{"formula": "bismuth scandium aluminum oxide (Bi2ScAlO6)", "sg": "R3", "xc": "Hartree-Fock", "remark": "doubtful", "transverse acoustic velocity v_T in polycrystalline form [km/s]": 2.485, "Θ_D (elastic) [K]": 348.8}
{"formula": "CaTlSeCl", "sg": "R3m", "xc": "SCAN+rVV10", "V/N [A^3/atom]": 29.4}
{"formula": "InAl4BAs6", "sg": "P3m1", "xc": "DFT (PBEsol)", "lowest optical phonon frequency at Γ (imaginary shown as negative) [cm-1]": 35.12}
{"formula": "scandium sulfide (ScS)", "sg": "P6_3/mmc", "xc": "WC", "DOS near E_F (about ±0.4 eV) [states/eV per atom]": 0.639}
{"formula": "ordered In0.25Al0.75Sb0.5As0.5", "sg": "Cm", "xc": "DFT-LDA", "remark": "doubtful: it includes the strain energy of another functional's geometry", "heat of formation [eV atom⁻¹]": -0.22}
{"formula": "Ag4Au2TaNbSe8", "sg": "P-4m2", "xc": "r2SCAN meta-GGA", "direction-averaged hole mass m_h (harmonic mean) [m₀]": 0.568, "maximum phonon frequency at Γ (simulation cell) [cm-1]": 279.6}
{"formula": "ordered Mg0.5Hg0.5Te", "sg": "Pmn2_1", "case": "lattice parameters set to MgCdTe2 values", "xc": "DFT (PBEsol)", "calculated band gap E_g [eV]": 0.53}
{"formula": "intermetallic BaMgAl3", "sg": "I-4m2", "xc": "DFT (PBEsol)", "V/N [A^3/atom]": 24.4}